Relaxed structures from a DFT study of Ar on Pt's site at the 1/2⟨110⟩ 60° dislocation in Pt (Fm-3m)

They can include metastable forms and reference structures, such as a clean host or a free molecule. Learned potentials proposed many of the starting structures, and made any amorphous part.

The host after the guest has left (Pt630), relaxed in PBEsol with the first 420 atoms held:
630
Lattice="42.2779 0 -0.6929 1.1936 27.1104 0.6847 0 0 8.3149" pbc="T T T"
Pt 19.886 1.14 -0.294
Pt 26.504 3.087 -0.287
Pt 40.86 10.074 -0.264
Pt 42.398 12.442 -0.335
Pt 14.929 1.365 -0.198
Pt 28.166 5.28 -0.194
Pt 23.306 5.441 -0.23
Pt 25.012 7.633 -0.173
Pt 39.349 7.726 -0.17
Pt 31.406 2.979 -0.138
Pt 41.211 3.319 -0.053
Pt 33.006 5.25 -0.098
Pt 37.839 5.403 -0.083
Pt 29.799 7.508 -0.136
Pt 34.577 7.553 -0.115
Pt 39.685 1.034 0.012
Pt 36.293 3.096 -0.031
Pt 6.497 8.136 0.16
Pt 19.104 19.406 0.208
Pt 3.283 10.302 0.276
Pt 1.832 7.935 0.397
Pt 19.376 26.111 0.375
Pt 3.902 3.552 0.641
Pt 0.425 5.613 0.55
Pt 2.385 1.282 0.67
Pt 5.384 5.79 0.67
Pt 7.409 1.505 0.841
Pt 42.799 23.824 0.782
Pt 22.359 1.022 1.047
Pt 17.409 1.259 1.143
Pt 24.053 3.176 1.091
Pt 40.049 12.33 1.115
Pt 41.607 14.702 1.062
Pt 12.444 1.446 1.191
Pt 19.124 3.394 1.151
Pt 9.064 3.68 1.159
Pt 30.59 5.237 1.244
Pt 25.738 5.352 1.16
Pt 20.866 5.542 1.173
Pt 15.929 5.752 1.247
Pt 27.405 7.556 1.227
Pt 22.625 7.728 1.214
Pt 41.734 7.829 1.162
Pt 38.498 9.97 1.181
Pt 33.849 3.011 1.324
Pt 14.135 3.605 1.255
Pt 35.419 5.313 1.308
Pt 40.266 5.507 1.277
Pt 10.762 5.854 1.346
Pt 32.19 7.507 1.269
Pt 36.963 7.631 1.253
Pt 17.899 7.949 1.26
Pt 13.284 8.148 1.343
Pt 24.306 9.941 1.27
Pt 19.616 10.17 1.302
Pt 37.2 0.908 1.405
Pt 42.171 1.156 1.377
Pt 38.747 3.204 1.353
Pt 8.763 8.133 1.436
Pt 14.958 10.408 1.369
Pt 21.236 12.392 1.36
Pt 16.558 12.638 1.411
Pt 2.049 26.11 1.411
Pt 7.009 26.345 1.436
Pt 10.299 10.499 1.458
Pt 11.866 12.784 1.473
Pt 18.149 14.861 1.467
Pt 13.451 15.044 1.499
Pt 8.742 15.061 1.545
Pt 15.062 17.283 1.539
Pt 10.327 17.362 1.539
Pt 7.154 19.589 1.536
Pt 3.893 21.74 1.505
Pt 8.726 21.892 1.52
Pt 5.439 24.047 1.453
Pt 5.625 10.413 1.583
Pt 7.17 12.741 1.56
Pt 4.032 14.919 1.631
Pt 5.595 17.263 1.58
Pt 2.381 19.417 1.591
Pt 16.719 19.502 1.596
Pt 11.931 19.631 1.558
Pt 13.566 21.857 1.617
Pt 10.327 24.161 1.561
Pt 4.186 8.041 1.68
Pt 0.937 10.184 1.742
Pt 2.468 12.557 1.679
Pt 0.869 17.07 1.684
Pt 18.426 21.693 1.653
Pt 20.14 23.853 1.695
Pt 15.229 24.049 1.711
Pt 21.849 25.993 1.715
Pt 11.971 26.372 1.709
Pt 16.908 26.219 1.792
Pt 2.878 5.714 1.933
Pt 1.406 3.435 2.005
Pt 4.893 1.414 2.082
Pt 41.839 25.987 2.124
Pt 6.46 3.672 2.175
Pt 42.273 19.314 2.337
Pt 42.398 12.442 2.437
Pt 19.886 1.14 2.478
Pt 9.943 1.492 2.474
Pt 26.504 3.087 2.484
Pt 21.594 3.28 2.498
Pt 23.306 5.441 2.541
Pt 40.859 10.074 2.507
Pt 14.929 1.365 2.573
Pt 31.406 2.979 2.634
Pt 16.637 3.508 2.587
Pt 28.166 5.28 2.577
Pt 18.411 5.65 2.59
Pt 8.079 5.824 2.644
Pt 29.799 7.508 2.636
Pt 25.012 7.633 2.599
Pt 39.349 7.726 2.602
Pt 20.252 7.835 2.617
Pt 36.293 3.096 2.741
Pt 41.211 3.319 2.719
Pt 11.615 3.668 2.662
Pt 33.006 5.25 2.674
Pt 37.839 5.403 2.688
Pt 13.394 5.828 2.683
Pt 34.577 7.553 2.657
Pt 15.576 8.061 2.684
Pt 21.955 10.049 2.667
Pt 17.285 10.295 2.717
Pt 39.685 1.034 2.783
Pt 11.017 8.177 2.773
Pt 12.629 10.482 2.798
Pt 18.898 12.518 2.77
Pt 14.214 12.732 2.826
Pt 2.986 23.939 2.84
Pt 4.534 26.236 2.789
Pt 6.497 8.136 2.932
Pt 7.97 10.47 2.898
Pt 9.519 12.784 2.899
Pt 15.803 14.967 2.87
Pt 11.096 15.078 2.904
Pt 17.423 17.193 2.923
Pt 7.96 17.331 2.938
Pt 12.695 17.344 2.923
Pt 4.767 19.512 2.939
Pt 9.541 19.634 2.925
Pt 1.466 21.637 2.916
Pt 6.312 21.83 2.886
Pt 11.142 21.902 2.95
Pt 7.883 24.131 2.87
Pt 9.486 26.403 2.935
Pt 3.283 10.302 3.048
Pt 4.817 12.664 3.001
Pt 6.387 15.004 2.968
Pt 3.231 17.173 3.01
Pt 19.104 19.406 2.98
Pt 14.325 19.58 2.967
Pt 15.994 21.783 3.035
Pt 12.779 24.121 3.044
Pt 1.679 14.814 3.077
Pt 17.681 23.958 3.103
Pt 19.376 26.111 3.147
Pt 1.832 7.935 3.169
Pt 14.443 26.308 3.173
Pt 0.425 5.613 3.322
Pt 2.385 1.282 3.441
Pt 3.902 3.552 3.412
Pt 5.385 5.79 3.442
Pt 7.409 1.505 3.613
Pt 42.799 23.824 3.553
Pt 22.359 1.022 3.818
Pt 41.607 14.702 3.833
Pt 17.409 1.259 3.915
Pt 24.053 3.176 3.863
Pt 19.124 3.394 3.923
Pt 9.064 3.68 3.931
Pt 25.738 5.352 3.931
Pt 20.866 5.543 3.944
Pt 41.734 7.829 3.933
Pt 40.049 12.33 3.886
Pt 12.444 1.446 3.963
Pt 14.135 3.605 4.027
Pt 30.59 5.237 4.016
Pt 40.266 5.507 4.048
Pt 15.929 5.752 4.018
Pt 32.19 7.507 4.04
Pt 27.405 7.556 3.998
Pt 36.963 7.631 4.025
Pt 22.625 7.728 3.986
Pt 17.9 7.949 4.032
Pt 24.306 9.941 4.042
Pt 38.498 9.97 3.953
Pt 42.171 1.156 4.149
Pt 33.849 3.011 4.096
Pt 38.747 3.204 4.125
Pt 35.419 5.313 4.079
Pt 10.763 5.854 4.118
Pt 13.284 8.148 4.114
Pt 19.616 10.17 4.074
Pt 14.958 10.408 4.14
Pt 21.236 12.392 4.132
Pt 37.2 0.908 4.177
Pt 8.763 8.133 4.208
Pt 10.299 10.499 4.23
Pt 16.558 12.638 4.183
Pt 11.866 12.784 4.245
Pt 18.149 14.861 4.239
Pt 5.439 24.047 4.225
Pt 2.049 26.11 4.182
Pt 7.009 26.345 4.208
Pt 7.17 12.741 4.331
Pt 13.451 15.044 4.271
Pt 8.742 15.061 4.316
Pt 15.062 17.283 4.311
Pt 10.327 17.362 4.311
Pt 7.153 19.589 4.308
Pt 11.931 19.631 4.33
Pt 3.893 21.74 4.277
Pt 8.726 21.892 4.292
Pt 10.327 24.161 4.332
Pt 5.625 10.413 4.355
Pt 2.468 12.557 4.45
Pt 4.032 14.919 4.403
Pt 5.595 17.263 4.352
Pt 2.381 19.417 4.362
Pt 16.719 19.502 4.367
Pt 18.426 21.693 4.425
Pt 13.566 21.857 4.389
Pt 4.186 8.041 4.452
Pt 0.937 10.184 4.514
Pt 0.869 17.07 4.456
Pt 20.14 23.853 4.467
Pt 15.229 24.049 4.482
Pt 21.849 25.992 4.487
Pt 11.971 26.372 4.48
Pt 16.908 26.219 4.564
Pt 2.878 5.714 4.705
Pt 1.406 3.435 4.777
Pt 4.894 1.414 4.854
Pt 6.46 3.672 4.947
Pt 41.839 25.987 4.895
Pt 42.273 19.314 5.109
Pt 19.886 1.14 5.25
Pt 9.943 1.492 5.246
Pt 42.398 12.442 5.208
Pt 14.929 1.365 5.345
Pt 26.504 3.087 5.256
Pt 21.594 3.28 5.27
Pt 28.166 5.28 5.349
Pt 23.306 5.441 5.313
Pt 40.859 10.074 5.279
Pt 31.406 2.979 5.406
Pt 16.638 3.508 5.359
Pt 11.615 3.668 5.433
Pt 33.006 5.25 5.445
Pt 18.412 5.65 5.362
Pt 8.079 5.824 5.416
Pt 29.799 7.508 5.408
Pt 25.012 7.633 5.37
Pt 34.577 7.553 5.428
Pt 39.349 7.726 5.373
Pt 20.252 7.835 5.389
Pt 21.955 10.049 5.439
Pt 36.293 3.096 5.513
Pt 41.211 3.319 5.491
Pt 37.839 5.403 5.46
Pt 13.394 5.828 5.455
Pt 15.576 8.061 5.456
Pt 11.017 8.177 5.545
Pt 17.285 10.295 5.489
Pt 18.898 12.518 5.542
Pt 39.685 1.034 5.555
Pt 12.629 10.482 5.569
Pt 14.214 12.732 5.597
Pt 15.803 14.967 5.641
Pt 2.986 23.939 5.612
Pt 7.883 24.131 5.642
Pt 4.534 26.236 5.56
Pt 6.497 8.136 5.703
Pt 7.97 10.47 5.67
Pt 9.519 12.784 5.67
Pt 6.387 15.004 5.739
Pt 11.096 15.078 5.675
Pt 17.423 17.193 5.695
Pt 7.96 17.331 5.71
Pt 12.695 17.344 5.695
Pt 4.767 19.512 5.711
Pt 9.541 19.634 5.697
Pt 14.325 19.58 5.739
Pt 1.465 21.637 5.688
Pt 6.312 21.83 5.658
Pt 11.142 21.902 5.722
Pt 9.486 26.403 5.706
Pt 3.283 10.302 5.819
Pt 4.817 12.664 5.772
Pt 1.679 14.814 5.848
Pt 3.231 17.173 5.782
Pt 19.104 19.406 5.751
Pt 15.994 21.783 5.807
Pt 12.779 24.121 5.815
Pt 1.832 7.935 5.94
Pt 17.68 23.958 5.875
Pt 19.376 26.111 5.919
Pt 14.443 26.308 5.944
Pt 0.425 5.613 6.093
Pt 2.385 1.282 6.213
Pt 3.902 3.552 6.184
Pt 5.385 5.79 6.213
Pt 42.799 23.824 6.325
Pt 7.409 1.505 6.384
Pt 22.359 1.022 6.59
Pt 24.053 3.176 6.634
Pt 41.607 14.702 6.605
Pt 17.409 1.259 6.687
Pt 12.444 1.446 6.735
Pt 19.124 3.394 6.695
Pt 9.064 3.68 6.702
Pt 25.738 5.352 6.703
Pt 20.866 5.543 6.716
Pt 41.734 7.829 6.705
Pt 38.498 9.97 6.725
Pt 40.049 12.33 6.658
Pt 14.135 3.605 6.798
Pt 30.59 5.237 6.788
Pt 40.266 5.507 6.82
Pt 15.929 5.752 6.79
Pt 32.19 7.507 6.812
Pt 27.405 7.556 6.77
Pt 36.963 7.631 6.797
Pt 22.625 7.728 6.758
Pt 17.9 7.949 6.803
Pt 24.306 9.941 6.814
Pt 19.616 10.17 6.846
Pt 37.2 0.908 6.948
Pt 42.171 1.156 6.921
Pt 33.849 3.011 6.867
Pt 38.747 3.204 6.897
Pt 35.419 5.313 6.851
Pt 10.762 5.854 6.889
Pt 13.284 8.148 6.886
Pt 14.958 10.408 6.912
Pt 21.236 12.392 6.904
Pt 8.763 8.133 6.98
Pt 10.299 10.499 7.002
Pt 16.558 12.638 6.954
Pt 11.866 12.784 7.017
Pt 18.149 14.861 7.011
Pt 13.451 15.044 7.042
Pt 3.893 21.74 7.048
Pt 5.439 24.047 6.996
Pt 2.049 26.11 6.954
Pt 7.009 26.345 6.979
Pt 5.625 10.413 7.126
Pt 7.17 12.741 7.103
Pt 8.742 15.061 7.088
Pt 5.595 17.263 7.123
Pt 15.062 17.283 7.083
Pt 10.327 17.362 7.083
Pt 2.381 19.417 7.134
Pt 16.719 19.502 7.139
Pt 7.153 19.589 7.08
Pt 11.931 19.631 7.101
Pt 8.726 21.892 7.063
Pt 10.327 24.161 7.104
Pt 4.186 8.041 7.224
Pt 2.468 12.557 7.222
Pt 4.032 14.919 7.174
Pt 0.869 17.07 7.227
Pt 18.426 21.693 7.196
Pt 13.566 21.857 7.16
Pt 20.14 23.853 7.239
Pt 0.937 10.184 7.286
Pt 15.229 24.049 7.254
Pt 21.849 25.992 7.259
Pt 16.908 26.219 7.336
Pt 11.971 26.372 7.252
Pt 1.406 3.435 7.549
Pt 2.878 5.714 7.477
Pt 4.893 1.414 7.625
Pt 6.46 3.672 7.718
Pt 41.839 25.987 7.667
Pt 42.273 19.314 7.88
Pt 9.943 1.492 8.018
Pt 21.594 3.28 8.042
Pt 16.637 3.508 8.131
Pt 18.411 5.65 8.134
Pt 11.615 3.668 8.205
Pt 8.079 5.824 8.187
Pt 13.393 5.828 8.227
Pt 20.252 7.835 8.16
Pt 15.576 8.061 8.227
Pt 21.955 10.049 8.211
Pt 11.017 8.177 8.317
Pt 17.285 10.295 8.261
Pt 12.629 10.482 8.341
Pt 18.898 12.518 8.314
Pt 4.533 26.236 8.332
Pt 7.97 10.47 8.442
Pt 14.214 12.732 8.369
Pt 9.519 12.784 8.442
Pt 15.803 14.967 8.413
Pt 11.096 15.078 8.447
Pt 6.312 21.83 8.429
Pt 2.986 23.939 8.384
Pt 7.883 24.131 8.414
Pt 4.817 12.664 8.544
Pt 6.387 15.004 8.511
Pt 17.423 17.193 8.467
Pt 7.96 17.331 8.482
Pt 12.695 17.344 8.467
Pt 4.767 19.512 8.483
Pt 9.541 19.634 8.468
Pt 14.325 19.58 8.511
Pt 1.465 21.637 8.46
Pt 11.142 21.902 8.493
Pt 9.485 26.403 8.478
Pt 1.679 14.814 8.62
Pt 3.231 17.173 8.554
Pt 15.994 21.783 8.578
Pt 17.68 23.958 8.647
Pt 12.779 24.121 8.587
Pt 14.443 26.308 8.716
Pt 24.826 0.915 -0.371
Pt 29.761 0.767 -0.288
Pt 39.26 14.587 -0.26
Pt 36.134 9.88 -0.159
Pt 37.697 12.225 -0.211
Pt 31.403 9.778 -0.117
Pt 26.667 9.852 -0.117
Pt 28.278 12.093 -0.077
Pt 32.986 12.081 -0.124
Pt 29.862 14.354 -0.053
Pt 34.558 14.403 -0.14
Pt 34.724 0.797 -0.013
Pt 23.578 12.271 -0.045
Pt 25.169 14.495 0.011
Pt 31.429 16.641 -0.04
Pt 32.96 19.011 -0.02
Pt 20.49 14.74 0.061
Pt 26.769 16.726 0.052
Pt 22.111 16.962 0.119
Pt 28.44 18.986 0.077
Pt 30.977 21.285 0.071
Pt 23.828 19.183 0.162
Pt 25.806 21.381 0.173
Pt 20.866 21.591 0.249
Pt 27.6 23.529 0.164
Pt 29.289 25.691 0.228
Pt 32.669 23.464 0.259
Pt 22.611 23.738 0.27
Pt 24.325 25.874 0.277
Pt 34.325 25.637 0.585
Pt 36.35 21.351 0.758
Pt 37.832 23.591 0.783
Pt 39.347 25.863 0.752
Pt 41.307 21.531 0.871
Pt 27.29 0.828 1.02
Pt 39.897 19.209 1.021
Pt 38.444 16.843 1.142
Pt 28.954 3.017 1.15
Pt 35.341 12.139 1.225
Pt 36.911 14.48 1.19
Pt 32.248 0.738 1.261
Pt 29.034 9.793 1.271
Pt 33.769 9.811 1.255
Pt 30.632 12.061 1.29
Pt 25.925 12.167 1.324
Pt 32.21 14.357 1.293
Pt 33.758 16.674 1.292
Pt 35.228 19.007 1.257
Pt 27.514 14.403 1.367
Pt 22.829 14.614 1.423
Pt 29.098 16.654 1.394
Pt 30.706 18.962 1.416
Pt 24.442 16.837 1.476
Pt 19.772 17.083 1.526
Pt 26.15 19.071 1.508
Pt 28.344 21.307 1.507
Pt 33.655 21.319 1.542
Pt 30.119 23.471 1.528
Pt 21.476 19.298 1.577
Pt 23.322 21.483 1.603
Pt 25.097 23.625 1.604
Pt 26.804 25.769 1.618
Pt 31.789 25.65 1.717
Pt 35.274 23.469 2.024
Pt 36.84 25.729 2.113
Pt 40.326 23.709 2.188
Pt 38.855 21.429 2.262
Pt 24.826 0.915 2.401
Pt 40.791 16.96 2.448
Pt 29.761 0.767 2.484
Pt 39.26 14.588 2.512
Pt 37.541 19.103 2.507
Pt 36.134 9.88 2.612
Pt 32.987 12.081 2.648
Pt 37.696 12.225 2.56
Pt 34.558 14.403 2.632
Pt 36.103 16.731 2.606
Pt 31.403 9.778 2.654
Pt 26.667 9.852 2.655
Pt 28.278 12.093 2.695
Pt 23.578 12.271 2.726
Pt 29.862 14.355 2.719
Pt 31.429 16.642 2.732
Pt 34.724 0.798 2.759
Pt 25.169 14.496 2.782
Pt 20.49 14.74 2.833
Pt 26.769 16.726 2.824
Pt 28.441 18.987 2.849
Pt 32.961 19.011 2.752
Pt 30.977 21.285 2.842
Pt 22.111 16.962 2.891
Pt 23.827 19.183 2.933
Pt 25.806 21.381 2.945
Pt 27.599 23.529 2.936
Pt 20.865 21.591 3.021
Pt 32.669 23.464 3.031
Pt 22.611 23.738 3.041
Pt 29.289 25.691 2.999
Pt 24.325 25.874 3.049
Pt 34.326 25.637 3.356
Pt 36.35 21.351 3.53
Pt 39.347 25.863 3.524
Pt 41.307 21.531 3.643
Pt 37.831 23.591 3.555
Pt 27.29 0.828 3.791
Pt 39.896 19.209 3.793
Pt 28.954 3.017 3.922
Pt 38.444 16.843 3.913
Pt 32.248 0.738 4.032
Pt 29.034 9.793 4.043
Pt 33.769 9.811 4.027
Pt 35.341 12.139 3.996
Pt 36.911 14.48 3.961
Pt 35.228 19.007 4.029
Pt 30.632 12.061 4.061
Pt 25.925 12.167 4.096
Pt 27.514 14.403 4.139
Pt 32.21 14.357 4.064
Pt 33.758 16.674 4.064
Pt 22.829 14.614 4.195
Pt 29.099 16.654 4.166
Pt 24.442 16.837 4.247
Pt 30.707 18.962 4.189
Pt 19.772 17.083 4.298
Pt 26.15 19.071 4.279
Pt 21.476 19.298 4.348
Pt 28.344 21.308 4.279
Pt 33.652 21.319 4.315
Pt 30.119 23.472 4.299
Pt 23.322 21.483 4.374
Pt 25.097 23.625 4.376
Pt 26.804 25.769 4.39
Pt 31.789 25.65 4.488
Pt 35.273 23.469 4.796
Pt 36.84 25.729 4.885
Pt 38.855 21.429 5.033
Pt 40.326 23.709 4.96
Pt 24.826 0.915 5.172
Pt 40.791 16.96 5.219
Pt 29.761 0.767 5.255
Pt 37.697 12.225 5.332
Pt 39.26 14.587 5.283
Pt 37.541 19.102 5.278
Pt 31.403 9.778 5.426
Pt 26.667 9.852 5.426
Pt 36.134 9.88 5.384
Pt 32.986 12.081 5.42
Pt 34.558 14.403 5.403
Pt 36.103 16.731 5.378
Pt 34.724 0.797 5.53
Pt 28.278 12.093 5.466
Pt 23.578 12.271 5.498
Pt 29.862 14.354 5.491
Pt 31.429 16.641 5.504
Pt 32.962 19.01 5.525
Pt 25.169 14.496 5.554
Pt 20.49 14.74 5.604
Pt 26.769 16.726 5.595
Pt 28.44 18.987 5.62
Pt 30.975 21.286 5.614
Pt 22.111 16.962 5.663
Pt 23.827 19.183 5.704
Pt 25.806 21.381 5.717
Pt 27.6 23.529 5.707
Pt 20.866 21.591 5.793
Pt 32.669 23.464 5.802
Pt 22.611 23.738 5.813
Pt 29.289 25.691 5.771
Pt 24.325 25.874 5.82
Pt 34.325 25.637 6.128
Pt 36.35 21.351 6.301
Pt 37.832 23.591 6.327
Pt 39.347 25.862 6.296
Pt 41.306 21.531 6.414
Pt 27.29 0.828 6.563
Pt 39.896 19.209 6.564
Pt 28.953 3.017 6.694
Pt 36.911 14.48 6.733
Pt 38.444 16.843 6.685
Pt 32.248 0.737 6.804
Pt 29.034 9.793 6.814
Pt 33.769 9.811 6.798
Pt 30.632 12.061 6.833
Pt 35.341 12.139 6.768
Pt 32.209 14.357 6.836
Pt 33.758 16.673 6.835
Pt 35.229 19.007 6.801
Pt 25.925 12.167 6.868
Pt 27.514 14.403 6.911
Pt 29.099 16.654 6.937
Pt 22.829 14.614 6.966
Pt 24.441 16.837 7.019
Pt 30.706 18.964 6.96
Pt 19.772 17.083 7.069
Pt 26.149 19.071 7.051
Pt 21.476 19.298 7.12
Pt 28.344 21.307 7.051
Pt 33.653 21.319 7.085
Pt 23.322 21.482 7.146
Pt 30.118 23.471 7.071
Pt 25.097 23.625 7.147
Pt 26.804 25.769 7.161
Pt 31.788 25.649 7.26
Pt 35.274 23.469 7.568
Pt 40.326 23.709 7.731
Pt 36.84 25.729 7.656
Pt 38.855 21.429 7.805
Pt 40.791 16.96 7.991
Pt 36.103 16.731 8.15
Pt 37.542 19.102 8.05

The defect in the perfect supercell (ArPt242), relaxed in PBEsol with the first 39 atoms held:
243
Lattice="21.6026 0 1.3858 12.0015 20.3671 1.3858 0 0 8.3149" pbc="T T T"
Pt 7.201 6.789 1.386
Pt 8.801 9.052 1.386
Pt 8.001 4.526 2.772
Pt 9.601 6.789 2.772
Pt 6.401 9.052 2.772
Pt 11.201 9.052 2.772
Pt 25.603 9.052 2.772
Pt 17.602 11.315 2.772
Pt 22.403 11.315 2.772
Pt 19.202 13.578 2.772
Pt 20.803 15.841 2.772
Pt 7.201 6.789 4.157
Pt 8.801 9.052 4.157
Pt 20.002 11.315 4.157
Pt 21.603 13.578 4.157
Pt 8.001 4.526 5.543
Pt 9.601 6.789 5.543
Pt 6.401 9.052 5.543
Pt 11.201 9.052 5.543
Pt 25.603 9.052 5.543
Pt 17.602 11.315 5.543
Pt 22.403 11.315 5.543
Pt 19.202 13.578 5.543
Pt 20.803 15.841 5.543
Pt 7.201 6.789 6.929
Pt 8.801 9.052 6.929
Pt 20.002 11.315 6.929
Pt 21.603 13.578 6.929
Pt 8.001 4.526 8.315
Pt 9.601 6.789 8.315
Pt 6.401 9.052 8.315
Pt 11.201 9.052 8.315
Pt 25.603 9.052 8.315
Pt 17.602 11.315 8.315
Pt 22.403 11.315 8.315
Pt 19.202 13.578 8.315
Pt 20.803 15.841 8.315
Pt 20.002 11.315 9.701
Pt 21.603 13.578 9.701
Pt 0.047 0 0.021
Pt 2.436 -0.001 1.398
Pt 7.204 0 1.387
Pt 11.991 -0.001 1.383
Pt 16.757 -0.002 1.407
Pt 4.008 2.268 1.388
Pt 8.803 2.264 1.386
Pt 13.602 2.262 1.384
Pt 18.388 2.305 1.405
Pt 5.601 4.527 1.387
Pt 10.401 4.528 1.386
Pt 15.202 4.526 1.383
Pt 12 6.789 1.385
Pt 16.799 6.799 1.383
Pt 13.6 9.052 1.386
Pt 10.401 11.311 1.386
Pt 15.203 11.315 1.387
Pt 12.004 13.568 1.384
Pt 13.601 15.841 1.385
Pt 4.817 0.001 2.772
Pt 9.6 0 2.773
Pt 14.368 -0.001 2.783
Pt 19.201 -0.001 2.785
Pt 20.792 2.247 2.759
Pt 1.597 2.259 2.772
Pt 6.407 2.266 2.772
Pt 11.199 2.265 2.771
Pt 15.994 2.269 2.775
Pt 3.197 4.526 2.772
Pt 12.8 4.527 2.769
Pt 22.4 4.521 2.772
Pt 17.591 4.556 2.782
Pt 4.8 6.79 2.772
Pt 14.398 6.791 2.77
Pt 19.204 6.797 2.772
Pt 24.003 6.79 2.772
Pt 16.001 9.054 2.773
Pt 20.805 9.053 2.772
Pt 8 11.314 2.773
Pt 12.802 11.313 2.773
Pt 27.203 11.312 2.773
Pt 9.6 13.57 2.773
Pt 14.405 13.576 2.771
Pt 24.001 13.576 2.773
Pt 28.802 13.571 2.774
Pt 11.213 15.809 2.784
Pt 16.004 15.84 2.77
Pt 25.598 15.837 2.774
Pt 30.401 15.83 2.774
Pt 12.811 18.099 2.777
Pt 17.606 18.102 2.771
Pt 22.399 18.102 2.771
Pt 27.193 18.097 2.774
Pt 32.018 18.061 2.793
Pt 2.434 0.001 4.147
Pt 29.613 18.119 4.145
Pt 7.203 -0.001 4.157
Pt 11.985 -0.001 4.158
Pt 16.792 0.005 4.159
Pt 4.008 2.267 4.157
Pt 8.802 2.264 4.158
Pt 13.592 2.269 4.157
Pt 18.396 2.27 4.157
Pt 5.601 4.528 4.157
Pt 10.401 4.527 4.158
Pt 15.192 4.531 4.157
Pt 20 4.522 4.157
Pt 12 6.789 4.157
Pt 16.797 6.802 4.157
Pt 21.604 6.786 4.158
Pt 13.6 9.052 4.158
Pt 18.404 9.057 4.157
Pt 23.203 9.051 4.158
Pt 10.399 11.31 4.158
Pt 15.203 11.315 4.158
Pt 24.803 11.314 4.158
Pt 12.006 13.565 4.159
Pt 16.803 13.578 4.158
Pt 26.403 13.578 4.157
Pt 13.611 15.836 4.159
Pt 18.403 15.84 4.158
Pt 23.203 15.839 4.158
Pt 28.006 15.846 4.158
Pt 15.212 18.098 4.158
Pt 20.002 18.103 4.158
Pt 24.796 18.1 4.158
Pt 12.012 20.362 4.157
Pt 0.045 0.002 5.524
Pt 4.811 0.001 5.546
Pt 9.598 -0.001 5.543
Pt 14.366 0.001 5.532
Pt 19.204 0.001 5.532
Pt 1.611 2.27 5.542
Pt 6.405 2.265 5.544
Pt 11.198 2.265 5.545
Pt 15.993 2.269 5.539
Pt 3.206 4.53 5.542
Pt 12.8 4.527 5.545
Pt 22.4 4.521 5.544
Pt 17.591 4.558 5.532
Pt 4.803 6.791 5.543
Pt 14.399 6.792 5.545
Pt 19.204 6.797 5.542
Pt 24.003 6.789 5.544
Pt 16.001 9.054 5.542
Pt 20.804 9.053 5.543
Pt 7.999 11.314 5.543
Pt 12.802 11.313 5.543
Pt 27.203 11.316 5.543
Pt 9.6 13.571 5.543
Pt 14.405 13.576 5.545
Pt 24.004 13.577 5.543
Pt 28.802 13.581 5.543
Pt 11.212 15.811 5.534
Pt 16.004 15.84 5.546
Pt 25.607 15.841 5.543
Pt 30.406 15.845 5.544
Pt 12.81 18.098 5.541
Pt 17.605 18.102 5.545
Pt 22.397 18.101 5.543
Pt 27.207 18.108 5.544
Pt 32.011 18.098 5.545
Pt 20.793 2.248 5.557
Pt 2.413 0.004 6.93
Pt 7.204 -0.001 6.93
Pt 11.992 -0.001 6.932
Pt 16.756 0 6.909
Pt 4.007 2.266 6.93
Pt 8.802 2.264 6.929
Pt 13.602 2.263 6.931
Pt 18.388 2.306 6.909
Pt 5.603 4.528 6.929
Pt 10.401 4.527 6.93
Pt 15.202 4.526 6.93
Pt 20.005 4.538 6.927
Pt 12 6.79 6.93
Pt 16.799 6.799 6.931
Pt 21.604 6.796 6.927
Pt 13.601 9.053 6.928
Pt 18.402 9.056 6.929
Pt 23.204 9.055 6.928
Pt 10.401 11.311 6.93
Pt 15.203 11.315 6.929
Pt 24.803 11.315 6.928
Pt 12.005 13.568 6.932
Pt 16.803 13.578 6.93
Pt 26.403 13.578 6.929
Pt 13.601 15.841 6.932
Pt 18.403 15.839 6.93
Pt 23.202 15.84 6.928
Pt 28.007 15.846 6.929
Pt 15.201 18.105 6.932
Pt 20 18.102 6.93
Pt 24.796 18.1 6.928
Pt 29.614 18.12 6.943
Pt 4.81 0.001 8.313
Pt 9.598 0.001 8.315
Ar 19.202 0.001 8.316
Pt 1.61 2.269 8.318
Pt 6.406 2.264 8.315
Pt 11.201 2.265 8.315
Pt 16.019 2.251 8.315
Pt 20.832 2.304 8.314
Pt 3.206 4.53 8.318
Pt 12.803 4.525 8.315
Pt 17.601 4.54 8.315
Pt 22.423 4.555 8.315
Pt 4.803 6.791 8.316
Pt 14.399 6.789 8.315
Pt 19.204 6.796 8.315
Pt 24.008 6.797 8.316
Pt 15.999 9.056 8.315
Pt 20.803 9.056 8.315
Pt 8 11.312 8.315
Pt 12.805 11.312 8.316
Pt 27.203 11.312 8.314
Pt 9.6 13.572 8.316
Pt 14.404 13.578 8.316
Pt 24.001 13.576 8.314
Pt 28.803 13.573 8.313
Pt 11.202 15.828 8.316
Pt 16 15.842 8.316
Pt 25.598 15.838 8.313
Pt 30.401 15.831 8.314
Pt 12.785 18.117 8.316
Pt 17.603 18.102 8.315
Pt 22.398 18.103 8.315
Pt 27.193 18.099 8.313
Pt 32.019 18.063 8.298
Pt 20.005 4.536 9.703
Pt 21.604 6.795 9.703
Pt 18.402 9.056 9.701
Pt 23.204 9.056 9.701
Pt 24.805 11.317 9.7
Pt 16.803 13.577 9.701
Pt 26.399 13.571 9.7
Pt 18.402 15.839 9.7
Pt 23.201 15.839 9.701
Pt 27.983 15.812 9.701
Pt 15.201 18.104 9.699
Pt 20.002 18.103 9.701
Pt 24.797 18.101 9.701
Pt 29.574 18.064 9.703
Pt 26.39 20.363 9.701
